Calculated properties

compound  space group  system  method  result
Cs$_{3}$BiO$_{3}$  P2$_{1}$3  -  HSEsol  computed smallest direct band-gap energy E$_{g}$,dir 4.28 eV; computed band gap with SOC 4.18 eV; ρ$_{calc}$ 5.70 g/cc; decomposition energy ΔE$_{d}$ (compound minus competing phases) -103 meV per atom
Y$_{3}$ScO$_{6}$  R$\bar{3}$  -  r2SCANh  computed smallest direct band-gap energy E$_{g}$,dir 6.04 eV; ρ$_{calc}$ 4.82 g/cc
CaFe2O4-type LiFeTiO$_{4}$  -  -  r2SCAN+U  computed smallest direct band-gap energy E$_{g}$,dir 2.16 eV
MnSn(BO3)2  R-3  -  HSE  computed smallest direct band-gap energy E$_{g}$,dir 4.07 eV
KMnO4  I41/a  no spin  GGA-PBE  computed smallest direct band-gap energy E$_{g}$,dir 1.98 eV
BeCN$_{2}$  R3m  -  HSE06+D3  computed smallest direct band-gap energy E$_{g}$,dir 6.18 eV; ρ$_{calc}$ 2.31 g/cc
Na$_{2}$CaSb$_{2}$  P4$_{2}$/mnm  -  HSE  computed smallest direct band-gap energy E$_{g}$,dir 0.57 eV
SrMn$_{2}$As$_{2}$  I4/mmm  -  r2SCAN+rVV10  computed smallest direct band-gap energy E$_{g}$,dir 0.88 eV